{"compound": "ZrSe₂", "space_group": "Cmcm, no. 63", "method": "r²SCAN+rVV10", "net magnetic moment μ [μ_B/atom]": 0.0}
{"compound": "Li2Sr4BiAsTe2", "space_group": "Pmmn", "method": "HSE06", "calculated band gap Eg [eV]": 1.6}
{"compound": "CeTh₃Fe₄Si₄", "space_group": "P4mm, no. 99", "system": "(001)-oriented surface", "method": "RPBE", "DFT (RPBE) adsorption energy for N* [eV]": -1.03}
{"compound": "TiV₉O₂₅", "space_group": "P1, no. 1", "method": "r²SCAN+U", "formation enthalpy [eV per atom]": -2.3}
{"compound": "Ca₃₃Mn₄GeO₃₈", "space_group": "R3, no. 146", "method": "r²SCAN+U", "bulk modulus B0 [GPa]": 113}
{"compound": "RbInHfO₄", "space_group": "Pm, no. 6", "method": "G0W0 with spin-orbit coupling", "calculated band gap Eg [eV]": 5.2}
{"compound": "TlBa2NbO6", "space_group": "Fm-3m", "method": "HSE06", "calculated minimum vertical gap between the valence and conduction bands [eV]": 4.08, "crystal density [g/cm3]": 7.49, "decomposition energy ΔEd (compound minus competing phases) [meV atom⁻¹]": -23}
{"compound": "MoN", "space_group": "P6₃/mmc, no. 194", "system": "(202̄1)-oriented surface", "method": "r2SCAN", "γ_surf [J m-2]": 2.2}
{"compound": "Hf₃TiPoTe", "space_group": "P4mm, no. 99", "method": "r²SCAN+D4", "crystal density [g/cm3]": 10.26, "N(EF) [per eV per atom]": 0.573}
{"compound": "TaNb₂SnC₂", "space_group": "P6₃/mmc, no. 194", "system": "(0001)-oriented surface", "method": "the study of adsorption in HSE06+D4 (starting from r²SCAN's structures)", "HSE06-D4 Ead of H [eV]": -1.48}
{"compound": "MgSc₄Al₆O₁₆", "space_group": "Cm, no. 8", "method": "r2SCAN", "modulus of elasticity in shear [GPa]": 80, "Young's modulus (Y) [GPa]": 207}
{"compound": "Ag₆GeO₄(SO₄)", "space_group": "I4₁/amd, no. 141", "method": "HSE06", "calculated band gap Eg [eV]": 0.9}